Computed values

oxygen vacancy with an added hydrogen atom near the interface of monoclinic HfO2(001) deposited on amorphous SiO2, 0.8 Å inside the m-HfO2 layer, measured from interface 2 by DFT (r2SCAN) (remark: one site in one model; the passivant doesn't stay bonded at the defect; includes a wider rearrangement of the stack; its depth differs with its charge; the same calculation in HSE06 missed its lab check) => thermodynamic transition level ε(+3/+1) referenced to the valence band maximum of monoclinic HfO2 2.21 eV